{"formula": "Ag2CuTaS4", "sg": "Pmn2_1, No. 31", "xc": "r²SCAN", "avg. on-site spring constant k of Ag [N/m]": 45, "avg. on-site spring constant k of Cu [N/m]": 60, "avg. on-site spring constant k of Ta [N/m]": 382, "avg. on-site spring constant k of S [N/m]": 150}
{"formula": "SrSn2Cl6·5H2O", "sg": "C2/c, No. 15", "xc": "r2SCAN+rVV10", "avg. on-site spring constant k of Sr [N/m]": 115, "avg. on-site spring constant k of Sn [N/m]": 80, "avg. on-site spring constant k of O [N/m]": 568, "avg. on-site spring constant k of H [N/m]": 274, "avg. on-site spring constant k of Cl [N/m]": 48}
{"formula": "Ba2HfZrN4", "sg": "P4mm, No. 99", "xc": "r²SCAN", "avg. on-site spring constant k of Ba [N/m]": 77, "avg. on-site spring constant k of Hf [N/m]": 403, "avg. on-site spring constant k of Zr [N/m]": 381, "avg. on-site spring constant k of N [N/m]": 179}
{"formula": "SmMn(SeO3)2Cl", "sg": "P-1, No. 2", "xc": "r2SCAN+U", "avg. on-site spring constant k of Sm [N/m]": 187, "avg. on-site spring constant k of Mn [N/m]": 108, "avg. on-site spring constant k of Se [N/m]": 549, "avg. on-site spring constant k of Cl [N/m]": 55, "avg. on-site spring constant k of O [N/m]": 230}
{"formula": "ZnPtF6", "sg": "R-3, No. 148", "xc": "r²SCAN", "avg. on-site spring constant k of Zn [N/m]": 164, "avg. on-site spring constant k of Pt [N/m]": 832, "avg. on-site spring constant k of F [N/m]": 162}
{"formula": "VO2F", "sg": "Pnma, No. 62", "xc": "r2SCAN+rVV10", "avg. on-site spring constant k of V [N/m]": 671, "avg. on-site spring constant k of O [N/m]": 287, "avg. on-site spring constant k of F [N/m]": 180}
{"formula": "Cs2AgCl3", "sg": "Pnma, No. 62", "xc": "r2SCAN+rVV10", "avg. on-site spring constant k of Cs [N/m]": 32, "avg. on-site spring constant k of Ag [N/m]": 44, "avg. on-site spring constant k of Cl [N/m]": 43}
{"formula": "MnFeB2", "sg": "Amm2", "xc": "r²SCAN", "avg. on-site spring constant k of Mn [N/m]": 253, "avg. on-site spring constant k of Fe [N/m]": 228, "avg. on-site spring constant k of B [N/m]": 230}
{"formula": "BaGd2Te4", "sg": "Pnma, No. 62", "xc": "r2SCAN+rVV10", "avg. on-site spring constant k of Ba [N/m]": 53, "avg. on-site spring constant k of Gd [N/m]": 98, "avg. on-site spring constant k of Te [N/m]": 76}
{"formula": "CaGeSe2", "sg": "Pmn21", "xc": "r2SCAN+rVV10", "avg. on-site spring constant k of Ca [N/m]": 84, "avg. on-site spring constant k of Ge [N/m]": 57, "avg. on-site spring constant k of Se [N/m]": 78}
{"formula": "Cs2AgF4", "sg": "Cmce", "xc": "r²SCAN", "avg. on-site spring constant k of Cs [N/m]": 35, "avg. on-site spring constant k of Ag [N/m]": 222, "avg. on-site spring constant k of F [N/m]": 60}
{"formula": "BaV2F12", "sg": "C2, No. 5", "xc": "r2SCAN+rVV10", "avg. on-site spring constant k of Ba [N/m]": 92, "avg. on-site spring constant k of V [N/m]": 688, "avg. on-site spring constant k of F [N/m]": 163}
{"formula": "La3(TeO6)(BO3)", "sg": "P63", "xc": "r²SCAN", "avg. on-site spring constant k of La [N/m]": 192, "avg. on-site spring constant k of B [N/m]": 625, "avg. on-site spring constant k of Te [N/m]": 727, "avg. on-site spring constant k of O [N/m]": 229}
{"formula": "SrMgAsF", "sg": "P4/nmm", "xc": "r²SCAN", "avg. on-site spring constant k of Sr [N/m]": 84, "avg. on-site spring constant k of Mg [N/m]": 104, "avg. on-site spring constant k of As [N/m]": 106, "avg. on-site spring constant k of F [N/m]": 67}
{"formula": "BaSr2S3", "sg": "Immm, No. 71", "xc": "r2SCAN+rVV10", "avg. on-site spring constant k of Ba [N/m]": 90, "avg. on-site spring constant k of Sr [N/m]": 77, "avg. on-site spring constant k of S [N/m]": 74}
{"formula": "Ba3MgIr2O9", "sg": "P63/mmc", "xc": "r²SCAN", "avg. on-site spring constant k of Ba [N/m]": 88, "avg. on-site spring constant k of Mg [N/m]": 123, "avg. on-site spring constant k of Ir [N/m]": 675, "avg. on-site spring constant k of O [N/m]": 171}
{"formula": "Sc3GaO6", "sg": "R-3, No. 148", "xc": "r²SCAN", "avg. on-site spring constant k of Sc [N/m]": 271, "avg. on-site spring constant k of Ga [N/m]": 275, "avg. on-site spring constant k of O [N/m]": 204}
{"formula": "Y2HfO5", "sg": "Cmcm", "xc": "r²SCAN", "avg. on-site spring constant k of Y [N/m]": 275, "avg. on-site spring constant k of Hf [N/m]": 370, "avg. on-site spring constant k of O [N/m]": 192}
{"formula": "PrMnGeO5", "sg": "P-1, No. 2", "xc": "r2SCAN+U", "avg. on-site spring constant k of Pr [N/m]": 199, "avg. on-site spring constant k of Mn [N/m]": 308, "avg. on-site spring constant k of Ge [N/m]": 580, "avg. on-site spring constant k of O [N/m]": 227}
{"formula": "FeIn2O4", "sg": "I41/amd", "xc": "r2SCAN+U", "avg. on-site spring constant k of Fe [N/m]": 113, "avg. on-site spring constant k of In [N/m]": 282, "avg. on-site spring constant k of O [N/m]": 175}
{"formula": "MgZn3(CO3)4", "sg": "R-3, No. 148", "xc": "r²SCAN", "avg. on-site spring constant k of Mg [N/m]": 155, "avg. on-site spring constant k of Zn [N/m]": 128, "avg. on-site spring constant k of C [N/m]": 909, "avg. on-site spring constant k of O [N/m]": 411}
{"formula": "AgCrSnS4", "sg": "Imma, No. 74", "xc": "r²SCAN", "avg. on-site spring constant k of Ag [N/m]": 60, "avg. on-site spring constant k of Cr [N/m]": 176, "avg. on-site spring constant k of Sn [N/m]": 168, "avg. on-site spring constant k of S [N/m]": 138}
{"formula": "NiGa2Cl8", "sg": "C2/c, No. 15", "xc": "r2SCAN+U+rVV10", "avg. on-site spring constant k of Ni [N/m]": 112, "avg. on-site spring constant k of Ga [N/m]": 236, "avg. on-site spring constant k of Cl [N/m]": 101}
{"formula": "BaSn2O3", "sg": "C2, No. 5", "xc": "r²SCAN", "avg. on-site spring constant k of Ba [N/m]": 91, "avg. on-site spring constant k of Sn [N/m]": 224, "avg. on-site spring constant k of O [N/m]": 149}